PBEsol+U predicts that MgCdZn2O4 [No. 38] has an enthalpy of mixing ΔH_mix from the Cmmm end members MgZnO2 and CdZnO2 of 15.45 meV/atom.